DFT results

Compound; Space group; Method; Density [g/cm³]; Decomposition energy ΔEd (compound minus competing phases) [meV/atom]; Cohesive energy (E_coh) [eV/atom]
B2 Ba3 Hf3 O12; P-62m, hexagonal; DFT (r2SCAN); 6.76; 18; 7.00